r²SCAN+rVV10 gives Ba3SrZn2W2O12 [R3m] a shear modulus of 69 GPa and a Young's modulus of 179 GPa.

r2SCAN predicts that Rh13Cu3 [Amm2] has a shear modulus of 120 GPa and a Young's modulus of 311 GPa.

r2SCAN gives Hf2CSb [P6_3/mmc] a shear modulus of 62 GPa and a Young's modulus of 165 GPa.

r²SCAN+rVV10 gives IrPS [P2_13] a shear modulus of 141 GPa and a Young's modulus of 346 GPa.

r2SCAN gives ScMg2Ni [Cmcm] a shear modulus of 24 GPa and a Young's modulus of 63 GPa.

r2SCAN predicts that SrMo6Te6 [P-6] has a shear modulus of 24 GPa and a Young's modulus of 59 GPa.

r2SCAN predicts that olivine-type cadmium orthogermanate has a shear modulus of 38 GPa and a Young's modulus of 104 GPa.

r2SCAN predicts that MnGaAl [Amm2] has a shear modulus of 66 GPa and a Young's modulus of 160 GPa.

r2SCAN predicts that AcNi2 [P6/mmm] has a shear modulus of 31 GPa and a Young's modulus of 84 GPa.

r2SCAN gives Hf2Ni [C2/m] a shear modulus of 39 GPa and a Young's modulus of 106 GPa.

r2SCAN gives Mn2Ge [Pnma] a shear modulus of 39 GPa and a Young's modulus of 98 GPa.

r²SCAN+rVV10 gives AgInTe2 (silver indium ditelluride) [I-42d] a shear modulus of 14 GPa and a Young's modulus of 37 GPa.

r2SCAN predicts that Mn4N3 [P4/mmm] has a shear modulus of 95 GPa and a Young's modulus of 236 GPa.

r2SCAN predicts that Hf2GaSb3 [P-4m2] has a shear modulus of 67 GPa and a Young's modulus of 165 GPa.

r2SCAN gives ordered AgGaTe0.5Se1.5 [C2] a shear modulus of 17 GPa and a Young's modulus of 47 GPa.

r2SCAN gives Ti2Co3Sn2 [R3m] a shear modulus of 72 GPa and a Young's modulus of 186 GPa.

r2SCAN gives Ba3PtZn2 [Pnma] a shear modulus of 8 GPa and a Young's modulus of 22 GPa.

r2SCAN predicts that FePt2Cu [P4/mmm] has a shear modulus of 88 GPa and a Young's modulus of 232 GPa.

r²SCAN+rVV10 predicts that AgFeMo2O8 [C2/m] has a shear modulus of 23 GPa and a Young's modulus of 60 GPa.

r2SCAN gives Mn (elemental manganese) [Im-3m] a shear modulus of 54 GPa and a Young's modulus of 132 GPa. In experiments on Mn (complex cubic, I-43m), the shear modulus is 82.6 GPa (polycrystal) and the Young's modulus is 191 GPa (polycrystal).

r2SCAN gives DyPt2Si2 [P4/nmm] a shear modulus of 41 GPa and a Young's modulus of 114 GPa.

r2SCAN predicts that ordered CaTe0.2S0.8 [I4/mmm] has a shear modulus of 38 GPa and a Young's modulus of 91 GPa.

r2SCAN predicts that Mg4Cu [I4/m] has a shear modulus of 23 GPa and a Young's modulus of 60 GPa.

r2SCAN gives Ta4Nb3V [P4/mmm] a shear modulus of 59 GPa and a Young's modulus of 160 GPa.

r2SCAN gives Li3YPt2 [C2/m] a shear modulus of 22 GPa and a Young's modulus of 60 GPa.

r²SCAN+rVV10 predicts that Sc5Sb3S [P6_3/mcm] has a shear modulus of 56 GPa and a Young's modulus of 139 GPa.

r²SCAN+rVV10 gives PbBiS2F [P4/nmm] a shear modulus of 26 GPa and a Young's modulus of 68 GPa.

r2SCAN gives RhPt4 [I4/m] a shear modulus of 87 GPa and a Young's modulus of 234 GPa.

r2SCAN predicts that pyrite-type NiS2 [Pa-3] has a shear modulus of 70 GPa and a Young's modulus of 168 GPa.

r²SCAN+rVV10 predicts that LiIn5O8 [F-43m] has a shear modulus of 53 GPa and a Young's modulus of 140 GPa.

r2SCAN predicts that ScPt5Si [P4/mmm] has a shear modulus of 92 GPa and a Young's modulus of 243 GPa.

r²SCAN+U predicts that Cu2MgV2O8 [P-1] has a shear modulus of 31 GPa and a Young's modulus of 81 GPa.